DFT results

Q: What does DFT-PBE give for orthorhombic ordered Ta0.5Nb0.5As0.5P0.5 [No. 25] (periodic 1/1 multilayer)?
A: The volume is 16.8 A^3/atom.

Task: estimate the PET-OMat-S (machine-learned potential) result for tetragonal EuIn2Ge2 [No. 99].
Answer: volume 30.2 A^3/atom

Task: estimate the DFT-PBEsol result for AlGaAs2 [P3m1] (1 + 1 superlattice) (remark: doubtful).
Answer: volume 22.8 A^3/atom

Task: estimate the MACE-MPA-0+D3(BJ) (machine-learned potential) result for In2ScGaN4 [P3m1] (1 + 1 superlattice).
Answer: volume 14.2 A^3/atom

Q: What does DFT-PBEsol give for Ga4PAsBiSb [Cm] (2 + 2 superlattice)?
A: The volume is 25.6 A^3/atom.

Q: What does DFT-r2SCAN give for trigonal ordered Na0.5Li0.5Te0.5Se0.5 [No. 156] (periodic 4/4 multilayer)?
A: The volume is 25.8 A^3/atom.

Q: What does optB86b-vdW give for trigonal ordered Cd0.25Zn0.75S0.5Te0.5 [No. 156]?
A: The volume is 25.5 A^3/atom.

Task: estimate the PET-MAD-S 1.6 (machine-learned potential) result for hexagonal LaTeF [No. 186].
Answer: volume 28.2 A^3/atom

Q: What does DFT-PBE give for LaGdGe2Sn2 [I-4m2] (1 + 1 superlattice)?
A: The volume is 26.9 A^3/atom.

Q: What does DFT-PBE give for YScAlInN4 [Cm] (1 + 1 superlattice)?
A: The volume is 12.3 A^3/atom.

Task: estimate the MACE-MPA-0 (machine-learned potential) result for trigonal Cu2ScGaO4 [No. 164] (periodic 1/1 multilayer).
Answer: volume 12.4 A^3/atom

Q: What does DFT-PBEsol give for monoclinic ordered Sn0.25Ge0.75Te0.5Se0.5 [No. 8] (periodic 4/4 multilayer)?
A: The volume is 25.1 A^3/atom.